With HSE06, we obtain for Cs2AgTaSe4 (Fddd) a mean atomic volume of 37.2 Å3/atom.
Calculations on TaRh$_{2}$In (No. 225) with MACE-MPA-0 (machine-learned potential) yield a frequency of the lowest Γ-point optical mode (negative values denote imaginary frequencies) of 104.6 1/cm.
With MS-B86bl, we obtain for Sr$_{2}$Al$_{3}$Ge (No. 25) a mean atomic volume of 27.5 Å3/atom.
With HSE06, we obtain for calcium magnesium dioxide (CaMgO$_{2}$) (No. 59) ((001) biaxial strain, ε = +0.8%) a theoretical energy band gap of 5.84 eV.